Computed values

- intermetallic Mn2Ir (space group C2/m, no. 12): v2-sregTM density of states N(E) averaged over approximately E_F ± 0.2 eV 0.989 states/eV per atom
- B20 chromium monogermanide, spins parallel: optB88-vdW+SOC density of states N(E) averaged over approximately E_F ± 0.2 eV 0.992 states/eV per atom, maximum site-projected spin moment 0.754 Bohr magnetons, largest magnitude of the atomic orbital moment μ_L 0.009 Bohr magnetons